First-principles data

compound; symmetry; system; method; remark; result
Cl2 adsorbed on Cl-terminated Si(111), with one Cl on each top Si atom; -; adsorbed without dissociation, 0.87/nm²; r2SCAN+rVV10; not checked against measurements; adsorption energy (negative if bound) -0.17 eV
a-SiO2 surface, OH coverage 4.1 nm⁻²; -; etch step (*O)3Si(OH) + HF(g) → (*O)2SiF(OH) + *OH (HF breaking the Si-O back bond, with a neighbouring group of the surface as the proton's relay), 1.45 nm² cell, Si site starting with 1.60, 1.63, 1.64 and 1.64 Å bonds to O; HSE06-D3(BJ)//r2SCAN+rVV10; "r2SCAN+rVV10 missed its lab check on barriers; a higher saddle may lie on the way; a lower path may exist; one patch of a glass that a learned potential made; one site of one small amorphous model; the saddle covers only a later part of the step; the saddle covers only part of the step; the surface is metastable, as it has a lower form"; reverse reaction barrier 1.67 eV
the aqueous conversion of [Cu(NO3)3(H2O)2]⁻ (square pyramidal, doublet, ligand bound by 3 O) to [Cu(NO3)3(H2O)]⁻ (octahedral, doublet, ligand bound by 5 O); -; "balanced by liquid water; ligand, in any protonation state: nitrate"; LC-ωPBE-D3(BJ)/SMD//B3LYP-D4 with no outer waters; not checked against measurements; standard-state Gibbs free energy change (25 °C) -3.3 kJ/mol
Ir; #225; brittle cleavage along a (111) sheet of Ti solutes occupying Ir lattice sites, titanium sheet concentration 3.91/nm², equivalent to 1 in every 4 primitive planar cells, neutral supercell, split at an interlayer distance of 2.22 Å; r²SCAN; -; "cohesive stress at a rigid separation of 0.25 Å 36.6 GPa; cohesive stress at a rigid separation of 0.45 Å 43.0 GPa; cohesive stress at a rigid separation of 0.65 Å 40.3 GPa; cohesive stress at a rigid separation of 0.9 Å 32.5 GPa; cohesive stress at a rigid separation of 1.4 Å 17.1 GPa; cohesive stress at a rigid separation of 2.2 Å 4.92 GPa"